## Pd3Pt4In (#12)
DFT (r2SCAN) results
electron occupation of the 4d subshell per palladium atom: 9.3
barycentre of the filled part of the Pd 4d band referenced to the Fermi energy: -2.70 eV
electron occupation of the 5d subshell per platinum atom: 9.0
barycentre of the filled part of the Pt 5d band referenced to the Fermi energy: -2.97 eV
electron occupation of the 5s subshell per indium atom: 1.1
barycentre of the filled part of the In 5s band referenced to the Fermi energy: -6.92 eV

## Sc5Ga2Sn2 (#64)
DFT (r2SCAN) results
electronic density of states N(EF) with SO coupling: 0.51 per eV per atom

## CaCm2S4 (#122)
DFT (r2SCAN) results
S quadrupolar coupling constant CQ (absolute value): 2.72 MHz
maximum sulfur nuclear quadrupole resonance (NQR) frequency: 1.53 MHz

## Ca2CdAsP (#36)
hybrid DFT (HSE06) results
calculated energy band gap: 1.85 eV

## LaPdSiN (#129)
DFT (r2SCAN) results
average volume of lanthanum atoms by Bader partitioning: 20.6 Å3
average volume of palladium atoms by Bader partitioning: 18.8 Å3
average volume of silicon atoms by Bader partitioning: 10.9 Å3
average volume of nitrogen atoms by Bader partitioning: 16.7 Å3

## Sr2SiS4 (#62)
r²SCAN+rVV10 results
silicon electric field gradient (Vzz): -0.56 ×10²¹ V/m²
EFG asymmetry (Si): 0.58

## SrY5 (#38)
DFT (r2SCAN) results
Drude plasma energy ħΩ_p: 2.08 eV
square root of the mean-square Fermi velocity: 2.52 ×10⁵ m/s
ρλ: 31.4 ×10⁻¹⁶ Ω m²
minimum plasma frequency: 1.39 eV
ωp,max: 2.60 eV
product of bulk resistivity and mean free path (ρ0λ) along the optimal axis: 23.8 ×10⁻¹⁶ Ω m²

## Co3Ni2Ir3 (#12)
DFT (r2SCAN) results
magnetisation μ0M: 1.10 T
P(EF): -37 %

## NbV6Mo5 (#65)
DFT (r2SCAN) results
average QTAIM charge of Nb: 0.11 e
average QTAIM charge of V: 0.57 e
average QTAIM charge of Mo: -0.70 e

## Na3Er3ZrS8 (#166)
DFT (r2SCAN) results
remark: 4f levels left out
convex hull distance ΔE_hull: 0.0 meV/atom
crystal density: 4.38 g/cm3

## NbVB (#139)
DFT (r2SCAN) results
imaginary dielectric function ε2 (interband only) at 3 eV: 19
imaginary dielectric function ε2 (interband only) at 5 eV: 12

## Li2CrSnF6 (P1)
r²SCAN+U results
electron effective mass: 2.70 mₑ

## V2GaAl2 (C2/c)
DFT (r2SCAN) results
calculated energy band gap: 0.00 eV

## K2Mg5Pb3 (I4/mmm)
DFT (r2SCAN) results
mean atomic volume: 29.8 Å3/atom

## HfNb3Zn8 (P3m1)
DFT (r2SCAN) results
electron occupation of the 5d subshell per hafnium atom: 3.6
barycentre of the filled part of the Hf 5d band referenced to the Fermi energy: -1.88 eV
electron occupation of the 4d subshell per niobium atom: 4.8
barycentre of the filled part of the Nb 4d band referenced to the Fermi energy: -1.52 eV
electron occupation of the 3d subshell per zinc atom: 9.9
barycentre of the filled part of the Zn 3d band referenced to the Fermi energy: -7.39 eV

## Nb3V2Mo3 (Immm)
DFT (r2SCAN) results
formation energy from the elements: -0.09 eV atom⁻¹